Cs4ZnGe2O7 in P-1 was studied in r²SCAN, where its nearest-neighbour bond length d(Ge–O) equals 1.72 Å, its nearest-neighbour bond length d(Zn–O) equals 2.01 Å and its nearest-neighbour bond length d(Cs–O) equals 2.96 Å.

Tl4Bi3SbSe8 in R-3m was studied in r2SCAN+rVV10, where its nearest-neighbour bond length d(Sb–Se) equals 2.91 Å, its nearest-neighbour bond length d(Bi–Se) equals 2.95 Å and its nearest-neighbour bond length d(Tl–Se) equals 3.23 Å.

Ca2P2S6 in R-3 was studied in r2SCAN+rVV10, where its nearest-neighbour bond length d(P–S) equals 2.03 Å and its nearest-neighbour bond length d(Ca–S) equals 2.83 Å.

La2WC3 in Cmce was studied in r²SCAN, where its nearest-neighbour bond length d(W–C) equals 1.93 Å and its nearest-neighbour bond length d(La–C) equals 2.63 Å.

Mg14NiSn in Amm2 was studied in r²SCAN, where its nearest-neighbour bond length d(Mg–Ni) equals 2.91 Å, its nearest-neighbour bond length d(Mg–Sn) equals 2.98 Å and its minimum Mg–Mg interatomic distance equals 3.00 Å.

MnSnGeO5 in C2/c was studied in r2SCAN+U, where its nearest-neighbour bond length d(Ge–O) equals 1.75 Å, its nearest-neighbour bond length d(Sn–O) equals 2.01 Å and its nearest-neighbour bond length d(Mn–O) equals 2.06 Å.

Within r2SCAN+rVV10, ordered SnI1.75Br0.25 in P3m1 is found to have a nearest-neighbour bond length d(Sn–Br) of 3.01 Å and a nearest-neighbour bond length d(Sn–I) of 3.18 Å.

SrCoGe3 in Cmmm was studied in r²SCAN, where its nearest-neighbour bond length d(Co–Ge) equals 2.34 Å and its nearest-neighbour bond length d(Sr–Ge) equals 3.17 Å.

ScPtGaAl in C2/m was studied in r²SCAN, where its nearest-neighbour bond length d(Pt–Al) equals 2.51 Å, its nearest-neighbour bond length d(Pt–Ga) equals 2.56 Å and its nearest-neighbour bond length d(Sc–Pt) equals 2.77 Å.

Within r²SCAN, RhPt2Zn6 in C2/m is found to have a nearest-neighbour bond length d(Pt–Zn) of 2.57 Å, a nearest-neighbour bond length d(Rh–Zn) of 2.59 Å and a minimum Zn–Zn interatomic distance of 2.62 Å.

Within r²SCAN, Hf2Ni6Al in P-3m1 is found to have a nearest-neighbour bond length d(Ni–Al) of 2.33 Å and a nearest-neighbour bond length d(Hf–Ni) of 2.67 Å.

LiCaPuCl6 in P-31c was studied in r2SCAN+rVV10, where its nearest-neighbour bond length d(Li–Cl) equals 2.57 Å, its nearest-neighbour bond length d(Pu–Cl) equals 2.72 Å and its nearest-neighbour bond length d(Ca–Cl) equals 2.74 Å.

C9H21O4P in P6_3 was studied in r2SCAN+rVV10, where its nearest-neighbour bond length d(H–O) equals 0.98 Å, its nearest-neighbour bond length d(C–H) equals 1.09 Å and its nearest-neighbour bond length d(P–O) equals 1.53 Å.

Within r2SCAN+rVV10, FrAgPS3 in C2/m is found to have a nearest-neighbour bond length d(P–S) of 1.99 Å, a nearest-neighbour bond length d(Ag–S) of 2.36 Å and a nearest-neighbour bond length d(Fr–S) of 3.63 Å.

Within r2SCAN+rVV10, C18H16CoN6O2S2 in P-1 is found to have a nearest-neighbour bond length d(C–H) of 1.08 Å, a nearest-neighbour bond length d(C–N) of 1.18 Å, a nearest-neighbour bond length d(C–O) of 1.25 Å, a minimum C–C interatomic distance of 1.38 Å, a nearest-neighbour bond length d(C–S) of 1.61 Å and a nearest-neighbour bond length d(Co–N) of 2.00 Å.

Pt2Ag6Au in C2/m was studied in r²SCAN, where its minimum Ag–Ag interatomic distance equals 2.84 Å, its nearest-neighbour bond length d(Pt–Au) equals 2.84 Å and its nearest-neighbour bond length d(Pt–Ag) equals 2.85 Å.